Simulation summary

crystal & space group & system & method & remark & result \\
\hline
zirconium nickel phosphide Zr4NiP & P4/mcc, #124 & (101) slab, 8.1 Å thick layer & DFT-LDA & - & electronic DOS in a window of about ±0.2 eV centered on the Fermi energy 1.020 states/eV per atom \\
intermetallic Ba4Au3 & - & (10-11) film, t ≈ 9 Å, outermost Ba atoms replaced with La & BLYP & - & electronic DOS in a window of about ±0.2 eV centered on the Fermi energy 0.926 states/eV per atom \\
VPd3 & Pm-3m & (111) surface, 8.9 Å film & DFT-LDA & - & electronic DOS in a window of about ±0.2 eV centered on the Fermi energy 1.306 states/eV per atom; spin polarization P close to the Fermi level 62.34 %; maximum local spin moment 1.621 μ_B \\
Sc4RuZnGa2 & R-3m & (10-10) surface, 4.0 Å film & r2SCAN+SOC & - & electronic DOS in a window of about ±0.2 eV centered on the Fermi energy 0.883 states/eV per atom \\
V4N2PAs & P-6m2 & - & vdW-DF3-opt1 & - & electronic DOS in a window of about ±0.2 eV centered on the Fermi energy 0.690 states/eV per atom \\
yttrium carbide Y3C2 & - & (11-20) film, t ≈ 7 Å, outermost Y atoms replaced with Lu & DFT (PBEsol) & - & electronic DOS in a window of about ±0.2 eV centered on the Fermi energy 0.403 states/eV per atom \\
(100)-oriented intermetallic TiNi2Cu surface & Pmmn, #59 & 6.3 Å thick layer & hybrid DFT (HSE06) & - & electronic DOS in a window of about ±0.2 eV centered on the Fermi energy 0.293 states/eV per atom \\
ZrCuSi & Pnma & (001) surface, 7.2 Å film & hybrid DFT (HSE06) & - & electronic DOS in a window of about ±0.2 eV centered on the Fermi energy 0.517 states/eV per atom \\
(100)-oriented intermetallic LaNiRhSn2 surface & P4/nmm, #129 & 4.4 Å thick layer & r2SCAN+rVV10 & doubtful & electronic DOS in a window of about ±0.2 eV centered on the Fermi energy 0.841 states/eV per atom \\
(10-10)-oriented intermetallic MgIn2 surface & P-62m, #189 & 14.5 Å thick layer & SG4 & doubtful & electronic DOS in a window of about ±0.2 eV centered on the Fermi energy 0.520 states/eV per atom \\
intermetallic Mg2LaZn2 & I4/mmm, #139 & - & HSE12 & - & electronic DOS in a window of about ±0.2 eV centered on the Fermi energy 0.596 states/eV per atom \\
nickel gallium silicide Ni2GaSi & P4/mmm, #123 & (110) slab, 3.9 Å thick layer & DFT (r2SCAN) & - & electronic DOS in a window of about ±0.2 eV centered on the Fermi energy 0.400 states/eV per atom \\
TiPt8 & - & (100) film, about 8 Å thick, with Rh for the outermost Pt & hybrid DFT (HSE06) & - & electronic DOS in a window of about ±0.2 eV centered on the Fermi energy 0.781 states/eV per atom \\
barium copper germanide BaCuGe3 & I4mm, #107 & (100) slab, 9.0 Å thick layer & PBEsol+SOC & doubtful & electronic DOS in a window of about ±0.2 eV centered on the Fermi energy 0.326 states/eV per atom \\
samarium scandium germanide SmScGe & I4/mmm, #139 & (100) slab, 4.3 Å thick layer & DFT (PBEsol) & - & electronic DOS in a window of about ±0.2 eV centered on the Fermi energy 3.740 states/eV per atom; spin polarization P close to the Fermi level 87.65 %; maximum local spin moment 5.720 μ_B \\
(0001)-oriented intermetallic Ti6Ta2Mo surface & P-3, #147 & 5.6 Å thick layer & N12 & doubtful: the cells may differ in a second way, such as a distortion that only some of them made, so their differences needn't come from the stated change & electronic DOS in a window of about ±0.2 eV centered on the Fermi energy 1.793 states/eV per atom \\
Ti2MoPd & Fm-3m & (110) surface, 8.8 Å film & r2SCAN+SOC & - & electronic DOS in a window of about ±0.2 eV centered on the Fermi energy 0.743 states/eV per atom \\
(0001)-oriented intermetallic Fe3Ni surface & R-3m, #166 & 6.5 Å thick layer & r2SCAN+rVV10 & - & electronic DOS in a window of about ±0.2 eV centered on the Fermi energy 0.600 states/eV per atom; spin polarization P close to the Fermi level -61.42 %; maximum local spin moment 3.136 μ_B \\
intermetallic Ag2In & - & (001) film, thickness ≈ 12 Å, indexed as {0001} in the underlying hexagonal cell, Sn substituted for the outermost In & DFT (r2SCAN) & - & electronic DOS in a window of about ±0.2 eV centered on the Fermi energy 0.317 states/eV per atom \\
(110)-oriented Heusler SmCu2In surface & - & 4.7 Å thick layer & DFT (PBEsol) & not the ground state; doubtful & electronic DOS in a window of about ±0.2 eV centered on the Fermi energy 3.338 states/eV per atom \\
lanthanum titanium trioxide & C2/m, #12 & - & OFR2 & - & electronic DOS in a window of about ±0.2 eV centered on the Fermi energy 0.254 states/eV per atom \\
Y2AsSb & - & (11-20) film, with a thickness of about 8 Å, orientation given in the ordered crystal's own axes & DFT-LDA & - & electronic DOS in a window of about ±0.2 eV centered on the Fermi energy 0.153 states/eV per atom \\
(110)-oriented intermetallic Mg8La surface & I4/mmm, #139 & 6.8 Å thick layer & DFT-LDA & - & electronic DOS in a window of about ±0.2 eV centered on the Fermi energy 0.601 states/eV per atom \\
HfPo & Fm-3m, #225 & - & GAM & - & electronic DOS in a window of about ±0.2 eV centered on the Fermi energy 1.060 states/eV per atom; average band velocity magnitude at EF 5.159 10⁵ m/s \\
(010)-oriented intermetallic MnFe2Co2 surface & Fmmm, #69 & 7.9 Å thick layer & DFT (r2SCAN) & - & electronic DOS in a window of about ±0.2 eV centered on the Fermi energy 0.640 states/eV per atom; spin polarization P close to the Fermi level -58.76 %; maximum local spin moment 3.994 μ_B \\
La3CoAl3Si2 & P-62m & (10-10) surface, 18.4 Å film & SCAN+rVV10 & - & electronic DOS in a window of about ±0.2 eV centered on the Fermi energy 0.467 states/eV per atom \\
(10-10)-oriented Y3Sb2S surface & P-3m1, #164 & 10.8 Å thick layer & DFT (r2SCAN) & - & electronic DOS in a window of about ±0.2 eV centered on the Fermi energy 0.580 states/eV per atom \\
(100)-oriented intermetallic CoPt3Ni2 surface & C2/m, #12 & 12.9 Å thick layer & MS1 & - & electronic DOS in a window of about ±0.2 eV centered on the Fermi energy 0.623 states/eV per atom; spin polarization P close to the Fermi level -27.41 %; maximum local spin moment 2.119 μ_B \\
Pd4Te & Fdd2 & (010) surface, 9.9 Å film & vdW-DF-cx & - & electronic DOS in a window of about ±0.2 eV centered on the Fermi energy 0.854 states/eV per atom \\
vanadium tin oxide VSnO4 & I41md, #109 & (110) slab, 13.9 Å thick layer & DFT (PBEsol) & - & electronic DOS in a window of about ±0.2 eV centered on the Fermi energy 0.364 states/eV per atom; spin polarization P close to the Fermi level 77.83 %; maximum local spin moment 0.884 μ_B \\
TiWNi2Si2 & P21/m & (010) surface, 5.4 Å film & hybrid DFT (HSE06) & - & electronic DOS in a window of about ±0.2 eV centered on the Fermi energy 0.346 states/eV per atom \\
(100)-oriented Zr3GeO surface & Cmcm, #63 & 3.5 Å thick layer & DFT-LDA & - & electronic DOS in a window of about ±0.2 eV centered on the Fermi energy 0.699 states/eV per atom \\